First-principles data

the study of doping limits (r2SCAN, against HSE06's band edges) predicts that SrZn2As2 [Pnma] has a p-type Fermi-level pinning energy above the valence-band maximum of -0.81 eV and an n-type dopability limit below the conduction-band minimum (CBM) of 0.33 eV. the study of doping limits (r2SCAN+rVV10, against HSE06's band edges) predicts that SrIn2Se2S2 [Fddd] has a p-type Fermi-level pinning energy above the valence-band maximum of 0.26 eV. the study of doping limits (r2SCAN, against HSE06's band edges) gives tetragonal Ge2O6Zr [P42/mnm] a p-type Fermi-level pinning energy above the valence-band maximum of 1.05 eV and an n-type dopability limit below the conduction-band minimum (CBM) of 0.65 eV. the study of doping limits (r2SCAN, against HSE06's band edges) gives orthorhombic Bi4CaO9 [Cmc21] a p-type Fermi-level pinning energy above the valence-band maximum of 0.89 eV and an n-type dopability limit below the conduction-band minimum (CBM) of -0.79 eV. the study of doping limits (r2SCAN, against HSE06's band edges) gives BaZn2O3 [Cmc21] a p-type Fermi-level pinning energy above the valence-band maximum of 0.43 eV and an n-type dopability limit below the conduction-band minimum (CBM) of 0.25 eV. the study of doping limits (r2SCAN+rVV10, against HSE06's band edges) predicts that tetragonal BeTe2Zn [I-42d] has a p-type Fermi-level pinning energy above the valence-band maximum of -0.75 eV and an n-type dopability limit below the conduction-band minimum (CBM) of 0.91 eV. the study of doping limits (r2SCAN, against HSE06's band edges) gives wolframite-type O4ScTa a p-type Fermi-level pinning energy above the valence-band maximum of 2.07 eV and an n-type dopability limit below the conduction-band minimum (CBM) of 0.71 eV. the study of doping limits (r2SCAN+rVV10, against HSE06's band edges) predicts that tetragonal ordered In0.75Ga0.25P [I-42m] has a p-type Fermi-level pinning energy above the valence-band maximum of -0.41 eV, an n-type dopability limit below the conduction-band minimum (CBM) of -0.55 eV and a lower of the two doping limits, each measured into the gap from its band edge of -0.55 eV. the study of doping limits (r2SCAN+rVV10, against HSE06's band edges) predicts that CaBiS2F [P4/nmm] has a p-type Fermi-level pinning energy above the valence-band maximum of -0.07 eV and an n-type dopability limit below the conduction-band minimum (CBM) of -0.20 eV. the study of doping limits (r2SCAN+rVV10, against HSE06's band edges) gives orthorhombic AsInTeZn [Pmn21] a p-type Fermi-level pinning energy above the valence-band maximum of 0.04 eV, an n-type dopability limit below the conduction-band minimum (CBM) of 0.10 eV and a lower of the two doping limits, each measured into the gap from its band edge of 0.04 eV. the study of doping limits (r2SCAN+rVV10, against HSE06's band edges) gives BiRhTe [P213] a p-type Fermi-level pinning energy above the valence-band maximum of -0.01 eV and an n-type dopability limit below the conduction-band minimum (CBM) of -0.77 eV. the study of doping limits (r2SCAN, against HSE06's band edges) predicts that orthorhombic FGaO [Pnma] has a p-type Fermi-level pinning energy above the valence-band maximum of 1.76 eV and an n-type dopability limit below the conduction-band minimum (CBM) of 0.68 eV. the study of doping limits (r2SCAN, against HSE06's band edges) gives monoclinic Bi4CaNb4O18Pb [Cm] a p-type Fermi-level pinning energy above the valence-band maximum of 1.68 eV and an n-type dopability limit below the conduction-band minimum (CBM) of 1.09 eV. the study of doping limits (r2SCAN+rVV10, against HSE06's band edges) gives trigonal BaMg2P2 [P-3m1] a p-type Fermi-level pinning energy above the valence-band maximum of 0.20 eV and an n-type dopability limit below the conduction-band minimum (CBM) of -0.886 eV. the study of doping limits (r2SCAN, against HSE06's band edges) predicts that monoclinic O8SnZr3 [P2] has a p-type Fermi-level pinning energy above the valence-band maximum of 1.30 eV. the study of doping limits (r2SCAN+rVV10, against HSE06's band edges) gives hexagonal ordered Rb0.5K0.5Te [P-62m] a p-type Fermi-level pinning energy above the valence-band maximum of -0.08 eV.